| crystal | symmetry | case | functional | remark | result |
|---|---|---|---|---|---|
| alpha-quartz SiO2 | P3_221 | Sn-Ge pair (Sn_Si–Ge_Si), charge -1, spin 1/2, about C1 symmetry, nucleus: O with 1 Si at 1.59 Å and 1 Sn at 1.97 Å, 1.97 Å from the atom with the most spin | r2SCAN on HSE06 geometries | a lower, rearranged state exists; in a test radical the isotropic part was over 25% off the all-electron value | isotropic ¹⁷O hyperfine coupling a -38.8 MHz; axial ¹⁷O hyperfine coupling b (A∥ = a + 2b) -5.73 MHz |
| polar orthorhombic HfO2 | Pca2_1 | Si-Si pair (Si_Hf–Si_Hf), charge -1, spin 1/2, about C1 symmetry, nucleus: O with 1 Si at 1.65 Å and 2 Hf at 2.19 to 2.21 Å, 1.65 Å from the atom with the most spin | PBEsol on HSE06 geometries | this charge is never the stable one; the electron may be partly the host's own | isotropic ¹⁷O hyperfine coupling a -69.3 MHz; axial ¹⁷O hyperfine coupling b (A∥ = a + 2b) -11.5 MHz; quadrupole coupling eQVzz/h of ¹⁷O 3.03 MHz; net spin on the atom (in its Voronoi cell) 0.073 electrons |
| alpha-Al2O3 | R-3c | vacancy-Hf pair (Va_Al–Hf_Al), charge -1, spin 1/2, about C1 symmetry, nucleus: O with 3 Al at 1.76 to 1.84 Å, 2.7 Å from the atom with the most spin | r2SCAN on HSE06 geometries | in a test radical the isotropic part was over 25% off the all-electron value | isotropic ¹⁷O hyperfine coupling a -5.17 MHz; axial ¹⁷O hyperfine coupling b (A∥ = a + 2b) -5.58 MHz |
| β-Ga2O3 | - | Li-Ca pair (Li_Ga–Ca_Ga), charge 0, spin 1/2, on the Ga site with 4 O at a mean 1.84 Å and the Ga site with 6 O at a mean 2.00 Å, about C1 symmetry, nucleus: O with 3 Ga at 1.84 to 1.94 Å, 2.57 Å from the atom with the most spin | DD-PBE0 on HSE06 geometries | - | isotropic ¹⁷O hyperfine coupling a -3.44 MHz; axial ¹⁷O hyperfine coupling b (A∥ = a + 2b) -2.36 MHz; quadrupole coupling eQVzz/h of ¹⁷O 7.03 MHz; net spin on the atom (in its Voronoi cell) 0.011 electrons |
| Hf1 O4 Zr1 | Pc | Ta-La pair (Ta_Hf–La_Hf), polar orthorhombic phase, Hf and Zr in alternate (001) planes, charge +1, spin 1/2, about C1 symmetry, nucleus: O with 2 Hf at 2.03 to 2.15 Å and 1 Zr at 2.16 Å, 4.55 Å from the atom with the most spin | PBEsol on HSE06 geometries | a lower, rearranged state exists | isotropic ¹⁷O hyperfine coupling a -2.78 MHz; axial ¹⁷O hyperfine coupling b (A∥ = a + 2b) -7.02 MHz; quadrupole coupling eQVzz/h of ¹⁷O 1.05 MHz; net spin on the atom (in its Voronoi cell) 0.045 electrons |
| baddeleyite (ZrO2) | - | Ru on the Zr site (Ru_Zr), charge -1, spin 1/2, about C1 symmetry, nucleus: O with 3 Zr at 2.09 to 2.15 Å, 2.72 Å from the atom with the most spin | DD-PBE0 on HSE06 geometries | - | isotropic ¹⁷O hyperfine coupling a -22.5 MHz; axial ¹⁷O hyperfine coupling b (A∥ = a + 2b) -5.87 MHz; quadrupole coupling eQVzz/h of ¹⁷O 1.40 MHz; net spin on the atom (in its Voronoi cell) 0.040 electrons |
| hexagonal La2O3 | P-3m1 | C on the O site (C_O), charge 0, spin 1, on the O site with 6 La at a mean 2.73 Å, about C2h symmetry, nucleus: O with 4 La at 2.37 to 2.43 Å, 3.14 Å from the atom with the most spin, mean of 4 alike | DD-PBE0 on HSE06 geometries | - | isotropic ¹⁷O hyperfine coupling a -2.10 MHz; axial ¹⁷O hyperfine coupling b (A∥ = a + 2b) -1.55 MHz; quadrupole coupling eQVzz/h of ¹⁷O -0.47 MHz; net spin on the atom (in its Voronoi cell) 0.026 electrons |
| Mg1 O1 | - | vacancy-F pair (Va_Mg–F_O), charge +1, spin 1, about Cs symmetry, nucleus: O with 6 Mg at 2.08 to 2.14 Å, 5.11 Å from the atom with the most spin, mean of 2 alike | r2SCAN on HSE06 geometries | HSE06, which gave the structure, may spread the hole too far; in a test radical the isotropic part was over 25% off the all-electron value | isotropic ¹⁷O hyperfine coupling a -1.85 MHz; axial ¹⁷O hyperfine coupling b (A∥ = a + 2b) -2.86 MHz |
| C-type Y2O3 | - | Ca-Al pair (Ca_Y–Al_Y), charge 0, spin 1/2, on the Y site with 6 O at a mean 2.28 Å and the Y site with 6 O at a mean 2.28 Å, about C1 symmetry, nucleus: O with 1 Al at 1.88 Å and 3 Y at 2.40 to 2.59 Å, 2.72 Å from the atom with the most spin | hybrid DFT (HSE06) | a lower, rearranged state exists | isotropic ¹⁷O hyperfine coupling a -13.4 MHz; axial ¹⁷O hyperfine coupling b (A∥ = a + 2b) -16.4 MHz; quadrupole coupling eQVzz/h of ¹⁷O -2.47 MHz; field-gradient asymmetry η 0.58; net spin on the atom (in its Voronoi cell) 0.096 electrons; net s spin on the atom (in its PAW sphere) 0.002 electrons |
| bixbyite In2O3 | Ia-3 | Pd on the In site (Pd_In), charge 0, spin 1/2, on the In site with 6 O at a mean 2.18 Å, about Ci symmetry, nucleus: O with 3 In at 2.11 to 2.18 Å and 1 Pd at 2.27 Å, 2.27 Å from the atom with the most spin, mean of 2 alike | r2SCAN on HSE06 geometries | in a test radical the isotropic part was over 25% off the all-electron value | isotropic ¹⁷O hyperfine coupling a -81.4 MHz; axial ¹⁷O hyperfine coupling b (A∥ = a + 2b) -22.1 MHz |
| rutile GeO2 | P42/mnm | Sb on Ge's site next to a vacancy of Ge, charge -2, spin 1/2, about C1 symmetry, nucleus: O with 2 Ge at 1.91 Å, with the most spin | PBEsol on HSE06 geometries | - | isotropic ¹⁷O hyperfine coupling a -23.4 MHz; axial ¹⁷O hyperfine coupling b (A∥ = a + 2b) -89.4 MHz; net spin on the atom (in its Voronoi cell) 0.601 electrons |